Calculated properties

Compound & Space group & Case & Theory & Remark & Result \\
\hline
Mo & Im$\bar{3}$m, cubic & Ag impurity & DFT (r2SCAN) & this method missed its lab check on differences between solutes & activation energy for vacancy-mediated diffusion at equilibrium, referenced to the most stable site 3.95 eV \\
product-complex minimum on the gas-phase potential energy surface for HfI$_{4}$ + SiCl(OSiH$_{3}$)$_{3}$ → HfClI$_{3}$ + SiI(OSiH$_{3}$)$_{3}$ & - & singlet; second reactant: a molecular model of a chloride; surface modeled: silica & ωB97X-D3(BJ) & - & entropy with respect to the infinitely separated reactants (298 K, 1 bar) -213.4 J/(mol K); additional inter-reactant Hf–O bond distance 2.32 Å; Hf-O Mayer bond order (extra bond between the reactants) 0.27; Hirshfeld partial charge summed over the first reactant's atoms 0.06 e \\
SiOCH model surface of methylated a-SiO$_{2}$ (2.8 Si-CH$_{3}$/nm², 1.4 OH/nm²) & - & inhibitor layer of (diethylamino)trimethylsilane (bound by SiMe3(NEt2) + H* → SiC3H9* + C4H11N), 1.45 nm² surface unit cell & rev-vdW-DF2//r2SCAN+rVV10 & r2SCAN+rVV10 missed its lab check on layers' densities and losses; another form might fill its gaps; one patch of a glass that a learned potential made; the slab may have a lower form & saturation coverage, until sites run out or further molecules gain over 0.5 eV less than the first 0.7 molecules per nm² \\
amorphous Al$_{2}$O$_{3}$ with 7.2 OH/nm² & - & trimethylgallium adsorbed on a full inhibitor layer of aniline (bound by aniline + OH* → C6H6N* + H2O; 4.5 per nm²), less one molecule per cell,, 1.11 nm² surface unit cell & r2SCAN+rVV10 & not checked against measurements; one patch of a glass that a learned potential made; the slab has a lower form & ΔE$_{ads}$ for the molecularly adsorbed state (negative = stable) -0.94 eV \\